First-principles data

crystal & case & theory & remark & reaction energy (each species adsorbed separately) [eV] \\
\hline
the reaction RhO(chd)* → Rh(chd)* + O* on Rh(100) & chd: 1,3-cyclohexadiene & r2SCAN+rVV10//rev-vdW-DF2 & this method puts whole depositions too far uphill & -0.09 \\
elementary step SiH$_4$* → SiH$_3$* + H* on I-covered Mo(321) with 6.3 preadsorbed I atoms per nm² & cell cross-section 1.11 nm^2 & RPBE//rev-vdW-DF2 & not checked against measurements; an adsorbed state may be short-lived; it may split as it lands & -0.95 \\
elementary step Ni(CH$_3$N(CH$_2$)CH$_2$CH$_2$N(CH$_3$)CH$_3$)_ad → Ni_ad + CH$_3$N(CH$_2$)CH$_2$CH$_2$N(CH$_3$)CH$_3$_ad on aluminum-terminated NiAl(100) & - & rev-vdW-DF2 & this method puts whole depositions too far uphill & 0.33 \\